{"formula": "MgI2", "sg": "R-3m", "xc": "PBE+D3(BJ)", "remark": "without LO-TO splitting", "maximum zone-center phonon frequency (no LO-TO splitting) [1/cm]": 267}
{"formula": "MnRh2O4", "sg": "Fd-3m", "case": "shear strain of +4.5% between the [001] and [110] directions", "xc": "GGA-PBE", "remark": "doubtful: differences from other cells or methods may come from unequal k-meshes, smearings or other settings", "maximum spin magnetic moment on a single atom [μB]": 3.770}
{"formula": "MgCdHg3ZnTe6", "sg": "P1", "case": "+1.2% strain applied along the [010] axis", "xc": "r²SCAN", "largest Mg–ligand distance in the first coordination shell [Å]": 2.806, "average transverse strain [%]": -0.387}
{"formula": "CdSiTe2", "sg": "P-6m2", "xc": "rev-vdW-DF2", "mean atomic volume [Å3/atom]": 31}
{"formula": "HfTiGe2", "sg": "P2_1/m", "xc": "GGA-PBEsol", "heat of formation [eV per atom]": -0.7}
{"formula": "Mg2AlTaO6", "sg": "Fm-3m", "xc": "PW91", "computed direct gap Eg,dir [eV]": 1.745}
{"formula": "TaS2", "case": "sheet", "xc": "GGA-PBEsol", "lowest zone-centre optic mode frequency (negative when imaginary) [1/cm]": 225.2}
{"formula": "AgCu2Sn", "sg": "P-6m2", "case": "biaxial ε∥ = -0.8%, (0001) plane", "xc": "GGA-PBEsol", "average DOS within approximately ±0.2 eV of the Fermi level [states/eV per atom]": 0.416, "mean Fermi speed [10⁵ m/s]": 9.537, "E_strain [meV/atom]": 1.238, "mean in-plane stress (negative in compression) [GPa]": -1.297}